Calculated properties

hexagonal Ag4CuAl5 in P-6m2 by PBE+D3(BJ) (remark: doubtful: it includes the strain energy of another functional's geometry) → ΔE_f 0.0 eV/atom
Y3In2Al2GaN8 in Cm by PBEsol → direction-averaged optical dielectric constant 8.996